Q: What does r²SCAN+U give for the (1-10) surface of Y16Mo15SbO48 (space group P-1)?
A: The specific surface energy is 1.49 J/m^2.

Q: What does r²SCAN give for C12A7 (space group I-4)?
A: The compression modulus is 105 GPa.

Q: What does r²SCAN give for Pr3TmO6 (space group R-3) (remark: 4f moments left out)?
A: The magnetic moment is 0.00 μB per atom.

Task: estimate the r²SCAN+rVV10 result for LuPt2Cu3 (space group P6/mmm).
Answer: average volume per atom 15.4 A^3/atom

Task: estimate the r²SCAN result for GdV2O4 (space group Pnma).
Answer: magnetic moment 0.00 μB per atom

Q: What does r²SCAN give for the (110) half-Heusler MgCuSb surface (remark: on (110), N next to Mg, H to Sb)?
A: The r2SCAN NH3* dissociation barrier is 1.28 eV, the r2SCAN NH3(g) dissociative chemisorption barrier is 0.28 eV and the ETS(NH3 dissociation, r²SCAN) is 0.278 eV.

Q: What does RPBE give for the (010) barium monosilicide surface (space group Cmcm)?
A: The N adsorption energy (RPBE) is -0.33 eV.

Task: estimate the PBEsol, at the excited state's structure result for Gd3AlO6 (space group Cmc2_1).
Answer: E_CBM − E(Ce³⁺ 5d) 0.59 eV

Task: estimate the r²SCAN result for UCo2Si2 (space group I4/mmm).
Answer: elastic shear modulus 96 GPa and modulus of elasticity in tension 239 GPa

Q: What does r²SCAN give for the (111) Ba7MgW8N24 surface (space group P1)?
A: The specific surface energy is 0.80 J/m^2.

Task: estimate the LDA result for Nb5Ge (space group Cmmm).
Answer: mass density 8.93 g/cm^3, formation energy with respect to competing phases 71 meV/atom and density of states at the Fermi level 0.81 per eV per atom

Task: estimate the r²SCAN result for the (100) NaCuTiS3 surface (space group Pnma).
Answer: valence band maximum below the vacuum level 3.37 eV

Q: What does r²SCAN give for Rb2Mg2S3 (space group C2/m)?
A: The mass density is 2.70 g/cm^3, the formation energy with respect to competing phases is 13 meV/atom and the E_coh is 3.52 eV per atom.

Task: estimate the r²SCAN result for Hf2Ni3Al5 (space group Cmc2_1).
Answer: magnetic moment 0.00 μB per atom

Q: What does r²SCAN give for Tb4PTe3 (space group Cmmm)?
A: The enthalpy of formation is -1.70 eV per atom.

Q: What does r²SCAN give for the (10-11) BaPd3Ag2 surface (space group P6/mmm)?
A: The specific surface energy is 1.12 J/m^2.